| Crystal | Symmetry | System | Theory | Remark | Substitution energy [eV] |
|---|---|---|---|---|---|
| orthorhombic Al₃As₂Sb | Imm2 | Sn substituting for Sb (Sn(Sb)), 1 out of 5 | PBE+D3(BJ) | doubtful: it includes the strain energy of another functional's geometry | 1.27 |
| In2AlN3 | P3m1 | C substituting for N (site 6 of 6), 1 in 18 | SevenNet-l3i5 (machine-learned potential) | - | 2.86 |
| Ga3Al2As5 | R3m | Se substituting for As (site 1 of 5), 1 in 20 | DFT-PBEsol | doubtful | 0.30 |
| trigonal SnGe₂SeTe₂ | P3m1 | S substituting for Se (S(Se)), 1 out of 4 | rev-vdW-DF2 | - | -0.07 |